Simulation summary

| formula | symmetry | theory | distance to the convex hull [meV atom⁻¹] | cohesive energy [eV per atom] | density [g/cm³] | ΔE_f with SOC [eV per atom] |
|---|---|---|---|---|---|---|
| C16H18Au2Cl2S2 | P21/c | r²SCAN+rVV10 | 117 | 4.63 | 2.73 | -0.081 |